formula, case, theory, remark, transition-state energy (relative to the separated reactants) [eV], activation barrier (from the adsorbed state) [eV], reaction energy (from the separated reactants to the adsorbed products) [eV], reaction energy (from the separated reactants to the separated products) [eV]
non-crystalline SiO2 with 4.1 surface OH groups per square nanometer, "reaction [C2H3O2]* + HfCl4 → Cl* + [C2H3O2]HfCl3 at a full inhibitor layer of acetic acid (bound by AcOH + OH* → C2H3O2* + H2O; 3.4 per nm²), less one molecule per cell,, in-plane cell area 1.45 nm²", rev-vdW-DF2//r²SCAN+rVV10, not checked against measurements; one patch of a glass that a learned potential made; the slab has a lower form, 0.37, 1.37, -0.66, 0.10